First-principles data

monoclinic HfSiC₂ (No. 8) by DFT-PBEsol -> calculated direct gap Eg,dir 0.849 eV